When TaNbAs₂ (Pc) is calculated with mBEEF (remark: doubtful: it includes the strain energy of another functional's geometry), the energy of mixing from NbAs and TaAs in the I41md structure is -1.965 meV/atom.
When Pt₃Ag₂Cu (P-3m1) is calculated with r²SCAN+rVV10, the calculated band gap is 0.00 eV.
We ran SevenNet-l3i5 (machine-learned potential) on Na₂CuAs (Cmcm) (remark: without LO-TO splitting) and found that its top optical phonon is 263 cm-1.
When Li₃Ta₂NbO₉ (Cmmm) is calculated with r²SCAN, the energy of formation is -2.73 eV/atom.
When RbK3Po2 (P-4m2) is calculated with r²SCAN (remark: doubtful), the hole mass (harmonic mean over directions) is 2.601 m_e.
We ran HSE on Al3BN2Sb2 (Cm) and found that its energy of formation is -0.24 eV/atom.
When Ba₂AgP (R-3m) is calculated with GGA-PBEsol, the elastic Debye temperature is 163.2 K.
When BSi₂As (I-42d) is calculated with optB86b-vdW, the lowest optical phonon at the zone centre (negative if imaginary) is 145.1 cm⁻¹.
We ran DFT-LDA on MgSn5 (P-62m) and found that its volume is 24.8 Å³/atom.
When RuSn (P6₃/mmc) is calculated with r²SCAN (remark: without LO-TO splitting), the top optical phonon is 193 cm-1.
We ran SCAN on TiCo₂Ge (Fm-3m) (biaxial ε∥ = +2%, (110) plane) and found that its net moment is 0.50 μB/atom. In the lab, unstrained TiCo2Ge (L2_1, Fm-3m) shows a saturation moment per atom of 0.485 μB.
We ran GGA-PBEsol on Sc₂InN₃ (Immm) and found that its elastic Debye temperature is 678.9 K.
We ran DFT-LDA on CdHOBr (P6₃mc) (biaxial ε∥ = +4.5%, (0001) plane) and found that its calculated band gap is 1.38 eV.
When Ba3PdAs4 (Immm) is calculated with BEEF-vdW, the energy of formation is -0.91 eV/atom.
When CsLi₂BiBr₆ (R-3) is calculated with SevenNet-0 (machine-learned potential), the shear modulus (Hill average) is 4.11 GPa, the Young's modulus (Hill average) is 10.85 GPa, the elastic constant C11 is 18.40 GPa, the elastic constant C12 is 7.97 GPa, the elastic constant C13 is 6.00 GPa and the elastic constant C33 is 15.20 GPa.
We ran GGA-PBEsol on CsCdAs (P4/nmm) and found that its shear modulus (Hill average) is 14.26 GPa, its Young's modulus (Hill average) is 35.02 GPa, its elastic constant C11 is 56.75 GPa, its elastic constant C12 is 9.35 GPa, its elastic constant C13 is 11.97 GPa and its elastic constant C33 is 25.17 GPa.